First-principles data

rock-salt LiCl (Fm-3m), (001)-plane biaxial strain: -1%
functional: GGA-PBE
CBM effective mass: 0.46 mₑ

InScO3 (R32), +2.25% shear deformation between [1-100] and [0001]
functional: GGA-PBEsol
CBM effective mass: 0.34 mₑ

ordered CuAl0.5Ga0.5S2 (I-4), (001)-plane biaxial strain: -2%
functional: PBE+D3
CBM effective mass: 0.18 mₑ

ordered Na0.5Li0.5SbSe2 (Pmm2), uniaxially strained by +1% along [001]
functional: GGA-PBE
CBM effective mass: 0.06 mₑ